DFT results

compound, space group, functional, result
Tl2ZnCoF6, Fm-3m, HSE06, sizes of the largest moments within atomic spheres (Co) 2.67 μB
orthorhombic Ce2NSCl2, "Pmc21, orthorhombic", HSE06, sizes of the largest moments within atomic spheres (Ce) 0.69 μB; sizes of the largest moments within atomic spheres (N) 0.31 μB
trigonal CsMnRuCl6, "P312, trigonal", HSE06, sizes of the largest moments within atomic spheres (Mn) 4.48 μB; sizes of the largest moments within atomic spheres (Ru) 0.75 μB
monoclinic PbMn5Br12, "C2/m, monoclinic", HSE06, sizes of the largest moments within atomic spheres (Mn) 4.59 μB
monoclinic Cs4CeF7, "C2/m, monoclinic", HSE06, sizes of the largest moments within atomic spheres (Ce) 0.93 μB
MnCrGeF6, Cc, HSE06, sizes of the largest moments within atomic spheres (Mn) 4.16 μB; sizes of the largest moments within atomic spheres (Cr) 3.04 μB
monoclinic Cs3Sr2CeSe6, "C2/m, monoclinic", HSE06, sizes of the largest moments within atomic spheres (Se) 0.13 μB
monoclinic AcFe2RhO6(O2), "P2/m, monoclinic", HSE06, sizes of the largest moments within atomic spheres (Fe) 3.73 μB; sizes of the largest moments within atomic spheres (Rh) 0.53 μB; sizes of the largest moments within atomic spheres (O) 0.28 μB
triclinic MnV(PO4)2, "P1, triclinic", HSE06, sizes of the largest moments within atomic spheres (Mn) 4.34 μB; sizes of the largest moments within atomic spheres (V) 1.51 μB
Sr2MnSi2O7, P-421m, HSE06, sizes of the largest moments within atomic spheres (Mn) 4.07 μB
orthorhombic Fr2Rh3S4, "Fmmm, orthorhombic", HSE06, sizes of the largest moments within atomic spheres (Rh) 0.74 μB; sizes of the largest moments within atomic spheres (S) 0.12 μB
monoclinic RaMn(PO4)2, "C2/m, monoclinic", HSE06, sizes of the largest moments within atomic spheres (Mn) 2.57 μB